First-principles data

[HSE06 on r2SCAN geometries] a-InGaZnO4 at a low density of 5.53 g/cm³, In atom (bonded to 5 O; 3.01 Å from the defect) at interstitial H (charge -1; as a hydroxyl; nearest metals In at 2.5 Å, In at 2.7 Å, Ga at 2.9 Å, In at 3.0 Å and Ga at 3.0 Å) (remark: such values missed their lab check, which had only other elements; a learned potential made the glass; it may ionize in a larger cell; metals trap two of the electrons, and in HSE06 such forms are almost never as stable as charge +1): quadrupole coupling constant C_Q of ¹¹⁵In = 191 MHz